Calculated properties

formula; system; method; remark; E_B(C 1s) (adsorbate-free surface E_vac = 0, calibrated to one experimental line) [eV]
monoclinic HfO₂(1̄11) hydroxylated to 2.3 bridged and 2.3 terminal OH groups/nm²; "C atom (in C2H6In; bonded to 3 H and In; one of 2 alike) of the adsorbed product of the step O-H* + InMe3 → O-InMe2* + CH4, coverage 0.76 × 10¹⁴ cm⁻²"; PBEsol ΔSCF on r2SCAN+rVV10 geometries; "its lab check passed, but had no case like this; the product may have lower forms"; 288.94
(101) surface of α-cristobalite SiO₂ with a single-silanol density of 4.9 nm⁻²; "C atom (in C10H10LaO3; bonded to H and 2 C; C-C 1.38 to 1.42 Å) of the adsorbed product of the step O-La(C5H5)2* + O3 → O-La(C5H5)(C5H5O3)* (earlier: LaCp3 binds at O-H and loses Cp as CpH), coverage 0.61 × 10¹⁴ cm⁻²"; PBEsol ΔSCF on r2SCAN+rVV10 geometries; "its lab check passed, but had no case like this; the product may have lower forms; less sure, as electrons probably drifted into a level that the hole pulls down"; 289.89